Computed values

Formula  Symmetry  Method  Remark  Result
Co2IrO4  C2/m  r2SCAN+U  -  density 7.88 g/cm³; energy above competing phases 157 meV/atom
GeNb3V2  No. 5  r²SCAN  -  density 7.90 g/cm³; states at Fermi level 0.95 per eV per atom
Mn6CoOs2  C2/m  r²SCAN  the magnetic order is undecided  magnetic moment 0.00 μB per atom
Bi2SO5  Pc  r2SCAN+rVV10  -  volume 13.8 Å³ per atom
VMoS4F  P1  r2SCAN+rVV10  -  formation energy -1.29 eV per atom
MoN3Zr2  No. 63  r²SCAN  -  formation energy -1.41 eV per atom
TbInSb2  P63/mmc  r2SCAN+rVV10  -  density 7.26 g/cm³; energy above competing phases 273 meV/atom; states at Fermi level 0.43 per eV per atom
BaO6Os2  No. 123  r²SCAN  -  largest atomic moment 0.85 μB; magnetisation 0.00 T; lead of parallel spins over the best other order -170.9 meV per magnetic atom
Hf2N4Si  No. 12  r²SCAN  -  formation energy -1.54 eV per atom
O4OsSc  No. 113  HSE  -  computed least direct gap 1.73 eV
InScSe3  No. 156  r2SCAN+rVV10  -  formation energy -1.30 eV per atom
Cu4FeGa3O11Rh2  No. 156  r2SCAN+U  -  formation energy -1.37 eV per atom